DFT-r2SCAN gives InHfTaO6 (space group P-31c) (at 300 K) a phonon frequency below which 50% of the heat is carried for a grain size of 100 nm of 87 cm-1 and a phonon frequency below which 90% of the heat is carried for a grain size of 100 nm of 263 cm-1.
HSE06 + spin-orbit coupling gives holes in Ag2Ga2Te3S (space group #5) a thermoelectric power (TEP) at 600 K with doping of 1e+18 per cubic centimetre of 539 μV/K, a thermoelectric power (TEP) at 600 K with doping of 1e+19 per cubic centimetre of 347 μV/K, a thermoelectric power (TEP) at 600 K with doping of 1e+20 per cubic centimetre of 189 μV/K and a thermoelectric power (TEP) at 600 K with doping of 1e+21 per cubic centimetre of 85 μV/K.
DFT-r2SCAN gives FeGa (space group #166) (at 600 K) (remark: metallic, and in good metals electrons carry most of the heat; the lattice part leaves out scattering by electrons, so may be too high) a lattice contribution to the thermal conductivity parallel to a of 1.4 W/m-K, a κ_L,b of 1.4 W/m-K and a lattice thermal conductivity κ_l in the c direction of 1.7 W/m-K.
DFT-r2SCAN predicts that Si2Te3S (space group #8) has a NLO coefficient d_powder of 9.90 pm/V, a maximum second-order NLO coefficient d for co-polarized fundamental and SH waves of 15.9 pm/V and a Miller coefficient of 0.070 pm/V.